Calculated properties

At the r²SCAN level, Na$_{3}$Mn$_{2}$P$_{3}$ (R$\bar{3}$m) shows a crystallographic density D$_{x}$ of 2.44 g/cm^3, a signed distance to the hull of all other phases (positive above) of 367 meV per atom, an E$_{coh}$ per atom of 2.78 eV/atom and a total DOS at the Fermi energy of 0.43 per eV per atom. At the r²SCAN level, SrRu$_{2}$Si (Pnma) shows a crystallographic density D$_{x}$ of 7.16 g/cm^3, a signed distance to the hull of all other phases (positive above) of 450 meV per atom, an E$_{coh}$ per atom of 4.80 eV/atom and a total DOS at the Fermi energy of 0.55 per eV per atom.